{"compound": "HfSTe", "space_group": "R3m", "method": "PBE+D3(BJ)", "K_0 [GPa]": 33}
{"compound": "SnNaP", "space_group": "P6₃mc", "system": "(101̄0) in-plane biaxial strain of +2%", "method": "PBE", "lowest zone-center optical phonon frequency (negative if imaginary) [cm^-1]": 26.47}
{"compound": "Ni₄GeSi₃", "space_group": "R3", "system": "(0001) in-plane biaxial strain of +1.2%", "method": "r2SCAN", "strain perpendicular to the (0001) plane [%]": -1.279}
{"compound": "NbHfSi₂O₈", "space_group": "I4̄", "method": "SevenNet-0 (machine-learned potential)", "Hill shear modulus [GPa]": 86.78, "polycrystalline Young's modulus (Hill) [GPa]": 230.5, "C11 [GPa]": 386.8, "C12 [GPa]": 183.2, "C13 [GPa]": 149.1, "C33 [GPa]": 301.7}
{"compound": "FeRuAl₂O₆", "space_group": "R3", "system": "(0001) in-plane biaxial strain of +2.25%", "method": "PBEsol", "remark": "doubtful", "lattice parameter a [angstrom]": 5.043, "lattice parameter c [angstrom]": 13.07, "density [g/cm3]": 5.312, "mean distance to the closest neighbouring atom [angstrom]": 1.912, "shortest center-to-vertex distance in the O coordination polyhedron [angstrom]": 1.874, "longest O bond length in the first coordination shell [angstrom]": 2.122}
{"compound": "Nb₂SnSrO₆", "space_group": "P4/mmm", "method": "LDA", "density [g/cm3]": 6.364, "mean distance to the closest neighbouring atom [angstrom]": 2.160, "lattice parameter a [angstrom]": 5.647, "lattice parameter c [angstrom]": 3.994, "mean distance between the tin site and the 12 closest atoms [angstrom]": 2.837}
{"compound": "CuSe", "space_group": "F4̄3m", "expt.": "CuSe (klockmannite (α), P63/mmc): density = 5.99 g/cm³", "method": "r2SCAN", "density [g/cm3]": 5.872, "mean distance to the closest neighbouring atom [angstrom]": 2.357, "lattice parameter a [angstrom]": 5.443, "mean distance between the selenium site and the 4 closest atoms [angstrom]": 2.357}
{"compound": "Si3C", "space_group": "R3m", "system": "-2% uniaxial strain along [0001]", "method": "PET-OMAD-S (machine-learned potential)", "remark": "without LO-TO splitting", "highest phonon wavenumber at q = 0 (without LO–TO splitting) [cm^-1]": 744}
{"compound": "GaOsBa₂O₆", "space_group": "Fm3̄m", "method": "PBEsol", "remark": "not the ground state; without LO-TO splitting", "highest phonon wavenumber at q = 0 (without LO–TO splitting) [cm^-1]": 765}
{"compound": "GeBiSbTe4", "space_group": "P2", "system": "+1.2% biaxial strain in the (001) plane", "method": "LDA", "volume [Å³ per atom]": 32.1}
{"compound": "FeTaGe", "space_group": "P6̄2m", "system": "ISPIN = 1", "method": "PBE", "DOS near E_F (about ±0.4 eV) [states/eV per atom]": 0.780}
{"compound": "TiHfO₄", "space_group": "P4̄m2", "method": "GW (G0W0 from PBE)", "computed min. direct gap [eV]": 3.962}
{"compound": "cubic PtK₂I₆", "method": "PBE", "enthalpy of formation [eV per atom]": -0.88}
{"compound": "SnSSe", "system": "2D form", "method": "r2SCAN", "remark": "doubtful", "valence band maximum below the vacuum level [eV]": 6.71}
{"compound": "HfV3O8", "space_group": "Pmmm", "system": "+4.5% biaxial strain in the (001) plane", "method": "PBEsol", "volume [Å³ per atom]": 11.3}
{"compound": "Cd₂SeSO₈", "space_group": "Amm2", "system": "(001) in-plane biaxial strain of +1.6%", "method": "PBE+D3(BJ)", "hole conductivity effective mass (directional harmonic mean) [m_e]": 1.861, "total energy per atom referenced to zero strain [meV atom⁻¹]": 2.800, "average in-plane stress (σ_xx + σ_yy)/2 (tensile > 0) [GPa]": 1.948}